DFT results

## ZnSnN$_2$ [Cm]
rev-vdW-DF2 results
remark: doubtful: it includes the strain energy of another functional's geometry
E − E(Pna21 ordering): 112.8 meV atom⁻¹